formula	symmetry	theory	average of the 6 shortest interatomic distances from the Ca site [Å]
Ca2ZnO3	P21/m	GGA-PBEsol	2.335
Ca4TaNbN6	C2	r²SCAN	2.454
CaY2F8	C2/m	HSE	2.273